Calculated properties

formula  system  functional  remark  core-level In 3d binding-energy shift (relative to its element's mean in the defect-free film) [eV]
non-crystalline In-Zn oxide of metal composition In:Zn = 2:1  In atom (neighbours O at 2.07, 2.19, 2.22, 2.27 and 2.35 Å; H at 1.83 Å; nearest metal In at 3.12 Å; 1.83 Å from the defect) at interstitial H (charge -1; as H on metal; nearest metals In at 1.8 Å, In at 2.1 Å, In at 2.4 Å, Zn at 3.0 Å and Zn at 3.1 Å)  LAK ΔSCF on r2SCAN geometries  not checked against measurements; a learned potential made the glass; usually not the lowest form at this charge; without the cell's charged background, about 0.2 eV higher per unit of positive charge  -0.44
amorphous In-Zn oxide (In:Zn = 5:1)  In atom (neighbours O at 2.10, 2.15, 2.21 and 2.25 Å; H at 1.83 Å; nearest metal In at 3.53 Å; 1.83 Å from the defect) at an O vacancy holding two H (charge 0; as two H on metals; the missing O was bonded to 3 In; nearest metals In at 2.0 Å, In at 2.1 Å, In at 2.2 Å, In at 3.3 Å and Zn at 3.3 Å)  HSE06 ΔSCF on r2SCAN geometries  not checked against measurements; a learned potential made the glass  0.11